DFT results

## silicon vacancy near the interface between SiO$_{2}$ and Si$_{0.5}$Ge$_{0.5}$(001) strained to the Si lattice, z = 4.9 Å into Si$_{0.5}$Ge$_{0.5}$, with z = 0 at interface 1, site surrounded by 2 Ge and 2 Si nearest neighbours
HSE results
remark: one site in one model; one charge is only metastable; a nearby site is lower; a lower state of another sort isn't counted; a broken-symmetry spin state; this method missed its lab check
(+1/0) charge transition level above the VBM of Si$_{0.5}$Ge$_{0.5}$: -0.36 eV
thermodynamic transition level (+1/0), energy below the conduction band edge of Si$_{0.5}$Ge$_{0.5}$: 1.09 eV
thermodynamic charge-state transition energy (+1/0) measured from the valence band top of amorphous SiO$_{2}$: 3.62 eV
(+1/0) charge transition level below the CBM of amorphous SiO$_{2}$: 3.85 eV

## Si dangling bond (backed by one Ge, one O and one Si) with Sb in place of the Si near the interface of HfO2/SiO2 on Si0.5Ge0.5(001) strained to Si, depth 0.6 Å in Si$_{0.5}$Ge$_{0.5}$ from interface 1, upper Si$_{0.5}$Ge$_{0.5}$(001)/SiO$_{2}$ interface
r²SCAN results
remark: one site in one model; one charge is only metastable; the same calculation in HSE06 missed its lab check
(0/-1) charge transition level above the VBM of Si$_{0.5}$Ge$_{0.5}$: 0.78 eV
(0/-2) charge transition level above the VBM of Si$_{0.5}$Ge$_{0.5}$: 0.73 eV
(-1/-2) charge transition level above the VBM of Si$_{0.5}$Ge$_{0.5}$: 0.69 eV